First-principles data

## trigonal Ta₂N (ditantalum nitride) (space group P3̄1m, No. 162), bound F–vacancy pair, with the vacancy on the N site,, the lowest of the inequivalent N sites
r2SCAN results
remark: not checked against measurements; includes the vacancy's move to another kind of site
log10 of the vacancy-to-host-atom ratio at which half of the fluorine is trapped at 100 °C: -12.8
log10 of the vacancy-to-host-atom ratio at which half of the fluorine is trapped at 400 °C: -7.4
log10 of the vacancy-to-host-atom ratio at which half of the fluorine is trapped at 800 °C: -4.9